First-principles data

LC-ωPBE-D3(BJ)/SMD//B3LYP-D4 with no outer waters run on [RuO(H2O)5]²⁺ + H2O2 ⇌ [Ru(HO2)(OH)(H2O)4]²⁺ + H2O in water, ligand, in any protonation state: peroxide (remark: not checked against measurements, and ωB97M-V/SMD's mean absolute error on binding constants is 8.1 log units) finished: log10 of the equilibrium constant at 25 °C = 1.9
PBE0-D3(BJ) run on gaseous Pt(MeCp)(CH3)3 finished: dipole moment = 1.99 D, HOMO energy = -6.24 eV, calculated HOMO-LUMO gap = 6.00 eV, zero-point energy = 583.8 kJ/mol, standard entropy at 298 K = 480 J/(mol K)
r2SCAN+rVV10//rev-vdW-DF2 run on Al(CH3)3F* + RuOF3* → Al(CH3)2F* + RuO(CH3)F3* on Ru(0001) (remark: the same calculation in rev-vdW-DF2 missed its lab check; a bond is so stretched that an adsorbate may be little more than its pieces; a pose with a barely broken bond is lower; the barrier may be far too high, as the path may not begin at the reactant's lowest pose; the path may not begin at the reactant's pose; only an estimate, as no saddle converged; a reactant or product has no intact minimum) finished: activation barrier from the separately adsorbed reactants = 2.36 eV
optB88-vdW//rev-vdW-DF2 run on Rh(CH2CHCH2)3* + H* → Rh(CH2CHCH2)2* + CH3CHCH2* step on the (211) surface of Rh (remark: this method puts whole depositions too far uphill) finished: reaction energy (each species adsorbed separately) = -0.91 eV
r2SCAN ΔSCF run on amorphous In-Ga oxide (In:Ga = 3:1), O atom (neighbours In at 2.11 Å (which has 6 O), In at 2.16 Å (6 O), In at 2.30 Å (5 O), In at 2.64 Å (6 O); 2.58 Å from the defect) at interstitial H (charge -1; as H on metal; nearest metals In at 1.8 Å, In at 2.2 Å, In at 2.5 Å, In at 3.0 Å and In at 3.1 Å) (remark: not checked against measurements; a learned potential made the glass; usually not the lowest form at this charge; without the cell's charged background, about 0.2 eV higher per unit of positive charge) finished: core-level O 1s binding-energy shift (relative to its element's mean in the defect-free film) = -0.86 eV
B2GP-PLYP-D3(BJ)//ωB97X-D3(BJ) run on gas-phase dissociative electron attachment e⁻ + Rh(MeCp)(cod) → Rh(MeCp)⁻ + cod, cod: 1,5-cyclooctadiene (remark: not checked against measurements) finished: thermochemical threshold energy at 0 K = 3.66 eV
TASK run on near-interface oxygen vacancy in a-Al2O3/a-InGaZnO4, at a depth of 6.4 Å in amorphous InGaZnO4 from interface 1 (remark: one site in one model; one charge is only metastable; the glass itself may hold the carrier; the defect moves or rebonds away from this site; a lower structure may be missing; the same calculation in HSE06 missed its lab check) finished: transition level above valence band of amorphous InGaZnO4 (+2/+1) = 3.26 eV
PBEsol run on hexagonal rhenium diboride (P6_3/mmc, #194) (remark: not checked against measurements) finished: electron-phonon coupling constant λ = 0.218, transport electron-phonon coupling constant λ_tr (along a) = 0.266, transport electron-phonon coupling constant λ_tr (along c) = 0.243, logarithmic average phonon energy ω_log = 35.0 meV
r2SCAN-D4//ωB97X-D3(BJ) run on dissociation of gaseous MoF2(NH2) into MoF2 and NH2 (remark: not checked against measurements) finished: bond dissociation energy at 0 K = 3.66 eV
HSE06 run on one added water molecule (whole or as two hydroxyls) in amorphous In-Zn oxide (In:Zn = 1:2), at a site beside a void where it rests at charge 0 as two hydroxyls, with O bonded to In at 2.12 Å, In at 2.20 Å, and O bonded to Zn at 1.99 Å, In at 2.25 Å, In at 2.33 Å, Fermi level at the conduction band minimum, against water vapour (remark: a learned potential made the glass; not checked against measurements, and a related check on crystals missed; without dispersion; one site in one model) finished: formation energy (charge 0) = -0.30 eV
transition-state theory on ωB97M-V//r2SCAN+rVV10 run on amorphous SiO2 film surface with an areal OH density of 4.1/nm², reaction O-H* + Ru(cymene)(chd) → O-Ru(cymene)(chd·H)* (Ru(cymene)(chd) = (1,3-cyclohexadiene)(p-cymene)ruthenium), 1.45 nm² surface unit cell, gas-phase pressure of 10 Pa (remark: r2SCAN+rVV10 missed its lab check on sticking probabilities; a lower path may exist; one patch of a glass that a learned potential made; the saddle may be that of another motion; the slab has a lower form) finished: Arrhenius activation energy of the reaction from the adsorbed state (250 °C) = 0.67 eV, log10 of the rate constant of the reaction from the adsorbed state in s⁻¹ (250 °C) = 5.6, log10 of the reverse rate constant in s⁻¹ (250 °C) = 7.8, log10 of the forward rate per site in s⁻¹, ignoring the reverse reaction (250 °C) = 2.9
r2SCAN+rVV10 run on BCl3 on the (100)-(2×1) face of diamond with one H per dimer atom, non-dissociative adsorption, θ = 0.99 nm⁻² (remark: not checked against measurements) finished: adsorption energy (negative if bound) = -0.33 eV